Simulation summary

formula & space group & case & method & result \\
\hline
cubic Sr$_{2}$AuP & Fm$\bar{3}$m & - & r2SCAN+rVV10 & electron DOS mass m$_{de}$ 1.1 m_0; effective density of states in the conduction band at room temperature 2.9e+19 per cm³; energy distance from the lowest conduction band to the next 1.24 eV; m$_{h}$* 0.23 m_0; m$_{dh}$* 1.0 m_0; effective density of states in the valence band at room temperature 2.5e+19 per cm³ \\
tetragonal La$_{4}$Co$_{3}$RuSi$_{4}$ & P$\bar{4}$m2 & - & DFT-r2SCAN & ρ × λ (worst axis) 67.6 ×10⁻¹⁶ Ω m² \\
orthorhombic La$_{3}$Pt$_{4}$Al$_{4}$ & Immm & - & DFT-r2SCAN & avg. Bader charge (La) 1.51 e; avg. Bader charge (Pt) -2.73 e; avg. Bader charge (Al) 1.60 e \\
tetragonal Pd$_{3}$Pt$_{2}$Ag & P4/mmm & - & DFT-r2SCAN & bulk modulus B 189 GPa \\
orthorhombic Ba$_{3}$CrN$_{4}$ & Pnma & - & DFT-r2SCAN & electron DOS mass m$_{de}$ 1.6 m_0; effective density of states in the conduction band at room temperature 5.1e+19 per cm³; energy distance from the lowest conduction band to the next 0.00 eV; m$_{h}$* 2.0 m_0; m$_{dh}$* 2.3 m_0; effective density of states in the valence band at room temperature 8.9e+19 per cm³ \\
tetragonal MgIn$_{12}$Bi$_{3}$ & P4/mmm & - & DFT-r2SCAN & plasma energy 5.67 eV; Fermi velocity v$_{F}$ (rms) 8.90 ×10⁵ m/s; figure of merit ρ$_{0λ}$ 14.9 ×10⁻¹⁶ Ω m²; minimum unscreened plasma frequency 5.50 eV; maximum plasma frequency 6.00 eV; product of resistivity and electron mean free path along the most favourable axis 14.4 ×10⁻¹⁶ Ω m² \\
trigonal GdGeSbO$_{6}$ & P312 & 155Gd Mössbauer parameters & DFT-r2SCAN & isomer shift δ at the Gd site referred to a source embedded in SmPd$_{3}$ 0.55 mm/s; Gd quadrupole interaction eQV_zz -4.15 mm/s; V$_{zz}$ at the Gd nucleus -9.43 ×10²¹ V/m²; Gd-site field-gradient asymmetry parameter 0.00 \\
Ca3Mn2O7 & Cmcm & - & r2SCAN+U shifted to the HSE06 gap & refractive index in the long-wavelength limit 2.33; electronic part of the relative permittivity (ε$_{el}$) 5.45; n at 589 nm 2.51; Δn (long-wavelength limit) 0.039; birefringence Δn at 589 nm 0.101; energy at which direct absorption first reaches 1 per micrometre 2.83 eV \\
Na2Cr2US6 & C2/m & - & DFT-r2SCAN & avg. Bader charge (Na) 0.86 e; avg. Bader charge (Cr) 1.40 e; avg. Bader charge (U) 2.11 e; avg. Bader charge (S) -1.11 e \\
tetragonal Mg$_{4}$PdAl & I422 & - & DFT-r2SCAN & ε$_{2}$ at 3 eV excluding the intraband (Drude) term 7.1; ε$_{2}$ at 5 eV excluding the intraband (Drude) term 2.5 \\
rhombohedral CaCu$_{4}$Sb$_{2}$ & R$\bar{3}$m & - & DFT-r2SCAN & average imaginary part of the interband relative permittivity (800–2500 nm) 8.1 \\
La2Mg16Ru & R3m & - & DFT-r2SCAN & formation enthalpy -0.04 eV/atom \\
Li2HfTeO6 & R3 & - & DFT-r2SCAN & energy separation between the two highest valence bands 0.00 eV \\
tetragonal Ti$_{2}$Ir$_{2}$Au & P4/mbm & - & DFT-r2SCAN & unscreened free-electron (Drude) plasma energy 4.01 eV; smallest principal Drude plasma energy ħω_p 3.72 eV; lowest plasmon energy 12.46 eV; solar absorptance of an opaque sample 43 %; daylight transmission at 10 nm thickness 16 %; bandwidth of hyperbolic dispersion 0.00 eV \\
cubic Ba$_{2}$AuAs & Fm$\bar{3}$m & - & r2SCAN+rVV10 shifted to the HSE06 gap & direct absorption coefficient at 589 nm 41 per μm; ideal solar cell efficiency for a 0.5 μm thick absorber with direct absorption only 22.1 % \\
monoclinic C$_{12}$H$_{12}$Br$_{4}$O$_{2}$ & C2/c & - & r2SCAN+rVV10 & calculated energy gap 3.52 eV \\